Q: What does r²SCAN+rVV10 give for lithium niobate-structured LiTaO3 (10−10) covered by W (110)?
A: The spacing is 1.27 Å.